Computed values

Q: What does DFT-PBEsol give for the (100) surface of SrLa2S2F4 (space group I4/mmm) (8.0 Å film)?
A: The E_surf is 0.72 J m⁻².